First-principles data

Ir2 Mg8 Rh1 (Immm) | DFT (r2SCAN) | unscreened intraband plasma energy 4.41 eV | minimum unscreened plasma energy over polarizations 3.37 eV | lowest-energy plasmon 13.07 eV | quasi-static Q<sub>LSPR</sub> (−ε<sub>1</sub>/ε<sub>2</sub>) at 633 nm 0.32 | solar-weighted absorptance of an optically thick sample 38 % | luminous transmittance of a 10 nm thick film 26 %
La2AgAl (P4/mmm) | DFT (r2SCAN) | unscreened intraband plasma energy 3.59 eV | minimum unscreened plasma energy over polarizations 3.34 eV | lowest-energy plasmon 11.50 eV | quasi-static Q<sub>LSPR</sub> (−ε<sub>1</sub>/ε<sub>2</sub>) at 633 nm 0.35 | solar-weighted absorptance of an optically thick sample 39 % | luminous transmittance of a 10 nm thick film 25 %
Sm-type Y | DFT (r2SCAN) | unscreened intraband plasma energy 2.67 eV | minimum unscreened plasma energy over polarizations 1.45 eV | lowest-energy plasmon 11.91 eV | quasi-static Q<sub>LSPR</sub> (−ε<sub>1</sub>/ε<sub>2</sub>) at 633 nm 0.11 | solar-weighted absorptance of an optically thick sample 45 % | luminous transmittance of a 10 nm thick film 27 %
Ga6 La1 (P4/nbm) | DFT (r2SCAN) | unscreened intraband plasma energy 3.99 eV | minimum unscreened plasma energy over polarizations 2.70 eV | lowest-energy plasmon 13.83 eV | quasi-static Q<sub>LSPR</sub> (−ε<sub>1</sub>/ε<sub>2</sub>) at 633 nm 0.10 | solar-weighted absorptance of an optically thick sample 36 % | luminous transmittance of a 10 nm thick film 15 %
Au2 Sb1 Te2 (P-3m1) | r2SCAN+rVV10 | unscreened intraband plasma energy 5.35 eV | lowest-energy plasmon 15.66 eV | quasi-static Q<sub>LSPR</sub> (−ε<sub>1</sub>/ε<sub>2</sub>) at 633 nm 0.59 | solar-weighted absorptance of an optically thick sample 29 % | luminous transmittance of a 10 nm thick film 20 % | width of the hyperbolic region 0.00 eV
B1 Ge2 Os2 Y2 (C2/m) | DFT (r2SCAN) | unscreened intraband plasma energy 2.78 eV | minimum unscreened plasma energy over polarizations 1.89 eV | lowest-energy plasmon 17.86 eV | solar-weighted absorptance of an optically thick sample 55 % | luminous transmittance of a 10 nm thick film 31 % | width of the hyperbolic region 0.00 eV
Ag8 Al3 (C2/m) | DFT (r2SCAN) | unscreened intraband plasma energy 7.81 eV | minimum unscreened plasma energy over polarizations 7.22 eV | quasi-static Q<sub>LSPR</sub> (−ε<sub>1</sub>/ε<sub>2</sub>) at 633 nm 1.1 | solar-weighted absorptance of an optically thick sample 21 % | luminous transmittance of a 10 nm thick film 32 % | width of the hyperbolic region 0.00 eV
Al1 Cu4 Ga3 Sr2 (P-4m2) | DFT (r2SCAN) | unscreened intraband plasma energy 5.28 eV | minimum unscreened plasma energy over polarizations 3.95 eV | lowest-energy plasmon 12.75 eV | quasi-static Q<sub>LSPR</sub> (−ε<sub>1</sub>/ε<sub>2</sub>) at 633 nm 0.97 | solar-weighted absorptance of an optically thick sample 30 % | luminous transmittance of a 10 nm thick film 34 %